With r²SCAN+rVV10, we obtain for Rh(001)/ZrSiO₄(101) (zircon type) (remark: this method failed a lab check: a work of adhesion's change between two substrates) a work of separation of 1.83 J/m², a work of adhesion (at most twice the metal's surface energy) of 1.83 J/m² and a contact angle of 114 degrees. Calculations on Fm-3m ErAs(100) on Pm-3m RuAl(110) with r²SCAN+rVV10 yield a work of separation of 2.44 J/m², a shortest distance across of 2.55 Å and a contact potential of -0.75 eV. With r²SCAN+rVV10, we obtain for tetragonal PrSF(001) deposited on orthorhombic PdS₂(001) a work of separation of 0.58 J/m², a shortest distance across of 3.07 Å and an interface dipole of 0.31 eV. Calculations on P63/mmc Ti2AlN(0001) on R-3m TlBiTe2(0001) with r²SCAN+rVV10 (remark: this method failed a lab check: work of separation) yield a work of separation of 2.41 J/m².